Simulation summary

r²SCAN run on tetragonal ordered CsCl₀.₇₅Br₀.₂₅ in I4/mmm, neutral chlorine vacancy (site 1 of 2), 32 atoms per supercell, pure elements as reference finished: formation enthalpy = 4.7 eV
r²SCAN run on monoclinic Sr₂Cu₂ZrSe₅ in C2/m, neutral copper vacancy, 30 atoms per supercell, pure elements as reference finished: formation enthalpy = 0.6 eV
HSE06 run on monoclinic La₃Rh₂Pt₇ in C2/m, neutral xenon in an interstitial position, 36 atoms per supercell, pure elements as reference (remark: doubtful: it includes the strain energy of another functional's geometry) finished: formation enthalpy = 8.0 eV
r²SCAN run on HfPd14Al in P4/mmm, neutral Pd vacancy (site 2 of 5), 32-atom cell, from the pure elements finished: formation enthalpy = 1.1 eV
MS1 run on trigonal Pb₃TiSn₂O₉ in P3m1, neutral lead vacancy (site 1 of 3), 30 atoms per supercell, pure elements as reference (remark: doubtful: it includes the strain energy of another functional's geometry) finished: formation enthalpy = 4.8 eV
r²SCAN+rVV10 run on Cs2TeCl4I2 in I4/m, neutral Te vacancy, 36-atom cell, from the pure elements finished: formation enthalpy = 3.9 eV
GGA-PBEsol run on TaCo6Al in P-6m2, neutral Ta-on-Co antisite (site 2 of 2), 24-atom cell, from the pure elements finished: formation enthalpy = 0.1 eV
GGA-PBEsol run on cubic MgRuCoGe in F-43m, neutral germanium on the magnesium site, 32 atoms per supercell, pure elements as reference finished: formation enthalpy = -1.1 eV